DFT results

HSE06 hybrid DFT run on hexagonal SrHOI (11-20) surface [No. 186], 8.4 Å film finished: theoretical band gap = 4.73 eV